Simulation summary

## the gas-phase reaction PdCp2 + H2O → PdCp(OH) + CpH
ωB97M(2)//PBE0-D3(BJ) results
remark: not checked against measurements; the saddle lies below the separated products; a ground state's spin is unsure; the barrier from the reactants' complex may be much higher
activation enthalpy at 298 K (one step, from separated reactants): 127.3 kJ/mol

## gas-phase abstraction Ru(cymene)(chd) + H → Ru(cyclo[C(C(CH3)2)CHCHC(CH3)CHCH])(chd) + H2, chd: 1,3-cyclohexadiene, cymene: p-cymene
PBE0-D3(BJ)//ωB97X-D3(BJ) results
remark: the same calculation in ωB97M-V missed its lab check on activation energies
activation enthalpy at 298 K (from separated reactants, doublet path): 3.0 kJ/mol

## SiHCl3 + SiF2 → SiHF2SiCl3 (insertion, gas phase)
PBE0-D3(BJ)//ωB97X-D3(BJ) results
remark: the same calculation in ωB97M-V missed its lab check on activation energies
activation enthalpy at 298 K (from separated reactants, singlet path): 93.6 kJ/mol

## gas-phase reaction AsH2(SH) → AsH + H2S
r²SCAN-D4//PBE0-D3(BJ) results
remark: not checked against measurements; the products need a change of spin
activation enthalpy at 298 K (one step): 195.3 kJ/mol